## Zn3RhLa2Ge4 (P-4m2, No. 115)
DFT (r2SCAN) results
average La Bader charge: 1.52 e
average Rh Bader charge: -0.82 e
average Zn Bader charge: 0.02 e
average Ge Bader charge: -0.57 e

## Rb2NaCdF6 (Fm-3m)
DFT (r2SCAN) results
μ_0M: 0.071 T
electron spin polarisation at ε_F: -100 %

## EuCs3F6 (R-3m, No. 166)
DFT (r2SCAN) results
theoretical minimum direct band gap: 1.01 eV

## SrBi2O4 (R-3m)
DFT (r2SCAN) results
r²SCAN bandgap excluding SOC: 2.63 eV

## Ba4TeSe2S (Imma)
r2SCAN+rVV10 results
number of 4p electrons per selenium atom in filled states: 5.5
occupied Se 4p band centre relative to the VBM: -1.01 eV
number of 3p electrons per sulfur atom in filled states: 5.5
occupied S 3p band centre relative to the VBM: -1.00 eV

## Rb2PtI4 (I4/mmm)
r2SCAN+rVV10 results
ΔE_f: -1.03 eV/atom

## Cu2Ca (P6/mmm, No. 191)
DFT (r2SCAN) results
real dielectric function ε_1(633 nm): -5.9
optical dielectric constant (imaginary part, 633 nm): 8.8

## AgPd3Mg (C2/c, No. 15)
DFT (r2SCAN) results
ΔE_f: -0.36 eV/atom

## AlNi2Y2 (Cmmm, No. 65)
DFT (r2SCAN) results
number of 4d electrons per yttrium atom in filled states: 2.2
DOS-weighted average of E − E_F over occupied Y 4d states: -2.23 eV
number of 3d electrons per nickel atom in filled states: 8.9
DOS-weighted average of E − E_F over occupied Ni 3d states: -1.92 eV
number of 3p electrons per aluminum atom in filled states: 2.3
DOS-weighted average of E − E_F over occupied Al 3p states: -2.02 eV

## GaCu4Ni15 (P4/mmm, No. 123)
DFT (r2SCAN) results
average Ni Bader charge: -0.04 e
average Cu Bader charge: 0.05 e
average Ga Bader charge: 0.46 e

## GdNa3I6 (C2, No. 5)
r2SCAN+rVV10 results
hole effective mass m_h* normal to the (001) plane: 0.90 m_e
effective hole mass parallel to a: 2.3 m_e
m_h* (∥ b): 3.0 m_e

## C12H12Br2N2Zn (P-1, No. 2)
r2SCAN+rVV10 results
volume per atom: 11.4 A^3/atom

## InBr3 (R-3, No. 148)
hybrid DFT (HSE06) results
theoretical band gap E_g: 3.81 eV

## MgPu2Br6 (C2/m)
r2SCAN+rVV10 results
CB effective mass m_n* within the layers: 5.3 m_e
m*_DOS (electrons): 6.6 m_e
effective density of states at the conduction band edge at 300 K: 4.2e+20 cm^-3
energy distance to the next-lowest conduction band with the same spin orientation: 0.00 eV
E_CBM(opposite spin) − E_CBM: 1.04 eV
effective mass of holes: 18 m_e

## Au2Ba2AsP (P-6m2, No. 187)
r2SCAN+rVV10 results
ΔE_f: -1.05 eV/atom

## Yb5O10Se2Cl3 (C2/m, No. 12)
DFT (r2SCAN) results
m_e* along b: 19 m_e

## Fe3B4 (Immm)
DFT (r2SCAN) results
ratio of absorption cross-section to particle volume for a small sphere suspended in water at wavelengths of 400 to 700 nm: 14 μm²/μm³
ratio of absorption cross-section to particle volume for a small sphere suspended in water at wavelengths of 700 to 1350 nm: 5.2 μm²/μm³

## Sr6In5Ga (Cmmm)
DFT (r2SCAN) results
imaginary dielectric function ε_2 (interband only) at 3 eV: 5.0
imaginary dielectric function ε_2 (interband only) at 5 eV: 4.4

## La2MgN (R3m)
r2SCAN+rVV10 results
magnetic moment: 0.18 Bohr magnetons per atom

## Hf2Mn (P-3m1)
DFT (r2SCAN) results
magnitude of the Hf spin magnetic moment with spin-orbit coupling: 0.20 μB
magnitude of the Mn spin magnetic moment with spin-orbit coupling: 3.50 μB

## TaS2 (R-3m, No. 166)
r2SCAN+rVV10 results
partial DOS of Ta 5d states at E_F per eV and Ta atom: 0.97
partial DOS of S 3p states at E_F per eV and S atom: 0.17

## Ga3Nb5 (I4/mcm, No. 140)
DFT (r2SCAN) results
shear modulus: 84.4 GPa
Young's modulus of elasticity: 218 GPa
negative ratio of transverse to axial strain: 0.29
crystallographic density D_x: 8.32 g/cm^3
bulk modulus (K): 176 GPa
universal anisotropy index (5G_V/G_R + K_V/K_R − 6): 0.59

## PdTl3F6 (I4/m, No. 87)
DFT (r2SCAN) results
magnitude of the Pd spin magnetic moment with spin-orbit coupling: 0.58 μB

## Nb4MoRu3 (Pmmm)
DFT (r2SCAN) results
unscreened plasma energy of the conduction electrons: 4.59 eV
minimum unscreened ħω_p over polarizations: 3.62 eV
lowest plasmon energy ħω_pl: 10.59 eV
solar absorptance of an opaque sample: 37 %
luminous transmittance of a 10 nm thick film: 10 %
hyperbolic spectral bandwidth Δ(ħω): 0.00 eV